When Hf2 Se4 Te2 Zr1 in C2/m, #12 is calculated with LDA, the electronic DOS in a window of about ±0.4 eV centered on the Fermi energy is 0.187 states/eV per atom.